Calculated properties

r2SCAN gives AuAgNi6In4 in P3m1 a R(589 nm) of 50.47 %, a refractive index at 589 nm of 2.266, an extinction coefficient k at 589 nm of 2.763, a refractive index at 193 nm of 1.299 and an extinction coefficient k at 193 nm of 2.049.